{"formula": "polar Pca2₁ phase of HfO2 with 3.12 cat.% Be and compensating vacancies on 1.56% of O sites", "case": "(111) film, 0% biaxial strain, Hf31BeO63 SQS cell, homogeneous polarization switching via the tetragonal phase", "xc": "HSE06 on r²SCAN+rVV10 geometries", "remark": "not checked against measurements; the tetragonal structure is distorted", "energy barrier to polarisation reversal, ΔEb [meV per formula unit]": 54.9}